Computed values

tetragonal Ba2Ag5O6 (space group P4/mmm) by r2SCAN => magnetic moment 0.00 μB/atom
triclinic CuZnV2O6 (space group P-1) by r2SCAN+U => average volume per atom 11.7 Å³/atom
TlGaO3 (space group P63/mmc) by r2SCANh => average volume per atom 12.1 Å³/atom
monoclinic PtTi2O6 (space group P2_1/c) by r2SCAN => average volume per atom 10.6 Å³/atom